DFT results

Ga3TiO6 in P-1 / r²SCAN+U+rVV10 / ρ_calc 5.43 g/cm3 / energy above the lowest-energy combination of other phases 24 meV/atom
MoZrO5 in C2221 / r²SCAN+rVV10 / ρ_calc 4.70 g/cm3 / energy above the lowest-energy combination of other phases 77 meV/atom / cohesive energy 6.50 eV per atom
NbSeF2 in Imma / r²SCAN+rVV10 / ρ_calc 4.51 g/cm3 / energy above the lowest-energy combination of other phases 71 meV/atom / cohesive energy 5.18 eV per atom
GaRuYSb3 in P4mm / r²SCAN+rVV10 / ρ_calc 7.54 g/cm3 / energy above the lowest-energy combination of other phases 128 meV/atom / cohesive energy 4.29 eV per atom / density of states at the Fermi energy 0.47 per eV per atom
PtTi3P2 in P-6m2 / r²SCAN+rVV10 / ρ_calc 6.94 g/cm3 / energy above the lowest-energy combination of other phases 226 meV/atom / cohesive energy 5.67 eV per atom / density of states at the Fermi energy 0.65 per eV per atom
IrLaBaLiO6 in F-43m / DFT-r2SCAN / ρ_calc 7.63 g/cm3 / cohesive energy 5.44 eV per atom
Ni3CaGeO8 in R-3m / DFT-r2SCAN / ρ_calc 4.56 g/cm3 / energy above the lowest-energy combination of other phases 38 meV/atom / cohesive energy 4.84 eV per atom / density of states at the Fermi energy 0.28 per eV per atom
NbV2In in Fm-3m / DFT-r2SCAN / ρ_calc 7.59 g/cm3 / cohesive energy 4.69 eV per atom
Ga2O (digallium monoxide) in P-1 / DFT-r2SCAN / ρ_calc 5.46 g/cm3 / energy above the lowest-energy combination of other phases 50 meV/atom / cohesive energy 3.97 eV per atom / density of states at the Fermi energy 0.11 per eV per atom; vs experiment: Ga2O (phase not stated): density 4.77 g/cm³
Cr2Ge in P4/nmm / DFT-r2SCAN / ρ_calc 6.47 g/cm3 / energy above the lowest-energy combination of other phases -5 meV/atom / cohesive energy 3.63 eV per atom / density of states at the Fermi energy 0.32 per eV per atom
Sc9B in C2/m / DFT-r2SCAN / ρ_calc 3.04 g/cm3 / energy above the lowest-energy combination of other phases 34 meV/atom / cohesive energy 4.35 eV per atom / density of states at the Fermi energy 0.73 per eV per atom
Sc6Ge in C2/c / DFT-r2SCAN / ρ_calc 3.54 g/cm3 / energy above the lowest-energy combination of other phases 65 meV/atom / cohesive energy 4.29 eV per atom / density of states at the Fermi energy 0.78 per eV per atom
Co3Bi in P-1 / r²SCAN+rVV10 / ρ_calc 9.66 g/cm3 / energy above the lowest-energy combination of other phases 42 meV/atom / cohesive energy 4.34 eV per atom / density of states at the Fermi energy 0.53 per eV per atom
SnCaN2 in R-3m / DFT-r2SCAN / ρ_calc 5.94 g/cm3 / energy above the lowest-energy combination of other phases -85 meV/atom / cohesive energy 4.33 eV per atom
ZnMgBaP2 in Pnma / DFT-r2SCAN / ρ_calc 4.25 g/cm3 / energy above the lowest-energy combination of other phases 40 meV/atom / cohesive energy 3.35 eV per atom
CrSc2ZnO6 in P-1 / r²SCAN+U / ρ_calc 4.22 g/cm3 / energy above the lowest-energy combination of other phases 90 meV/atom
ZrMg3O5 in C2/m, no spin / DFT-r2SCAN / ρ_calc 4.09 g/cm3 / cohesive energy 5.88 eV per atom
PIO4 in I-4 / DFT-r2SCAN / ρ_calc 4.40 g/cm3 / energy above the lowest-energy combination of other phases 28 meV/atom / cohesive energy 4.01 eV per atom
V2O5 (divanadium pentoxide) in C2/c / r²SCAN+rVV10 / ρ_calc 3.29 g/cm3 / energy above the lowest-energy combination of other phases 37 meV/atom / cohesive energy 5.91 eV per atom; vs experiment: V2O5 (Pmmn): density 3367 kg/m³ (298 K), cohesive energy 5.56 eV per atom
VFeAu in P4/nmm / DFT-PBEsol / ρ_calc 12.39 g/cm3 / energy above the lowest-energy combination of other phases 54 meV/atom / density of states at the Fermi energy 0.68 per eV per atom
SnAg2Sc in P3m1 / DFT-r2SCAN / ρ_calc 7.78 g/cm3 / energy above the lowest-energy combination of other phases 80 meV/atom / cohesive energy 3.55 eV per atom / density of states at the Fermi energy 0.36 per eV per atom
PbRhO3 in Fd-3m / DFT-r2SCAN / ρ_calc 9.07 g/cm3 / energy above the lowest-energy combination of other phases 89 meV/atom / cohesive energy 4.33 eV per atom / density of states at the Fermi energy 0.53 per eV per atom
Tc4Mn2CuCaO12 in Immm / r²SCAN+U / ρ_calc 6.06 g/cm3 / energy above the lowest-energy combination of other phases 37 meV/atom
Sr5As2S2 in P21/c / r²SCAN+rVV10 / ρ_calc 4.13 g/cm3 / energy above the lowest-energy combination of other phases 17 meV/atom / cohesive energy 4.29 eV per atom